DFT results

Compound  Space group  Case  Method  Average volume per atom [Å³/atom]
Ca<sub>3</sub>Zr<sub>3</sub>Sn<sub>2</sub>C<sub>2</sub>  P-4m2, no. 115  (100) plane strained biaxially by +0.5%  GGA-PBE  21.7